First-principles data

Compound  Space group  System  Theory  Remark  Result
(100)-oriented tetragonal Ti4VIr3 surface  I4/mmm, tetragonal  6.5 Å thick  r²SCAN  -  N(E) within ~0.2 eV of EF 0.576 states/eV per atom; spin polarisation near the Fermi level -1.69 %; largest on-site spin moment 2.600 Bohr magnetons
monoclinic Tl2HfCl4IBr  Cm, monoclinic  -  WC  doubtful: it includes the strain energy of another functional's geometry  E_form -1.4 eV atom⁻¹
(110)-oriented monoclinic OsRuP4 surface  P2/m, monoclinic  12.6 Å thick  HSE06  doubtful: it includes the strain energy of another functional's geometry  surface formation energy 1.9 J m⁻²
(10-10)-oriented hexagonal PbSe surface  P63/mmc, hexagonal  14.6 Å thick  LDA  -  valence band maximum below the vacuum level 4.8 eV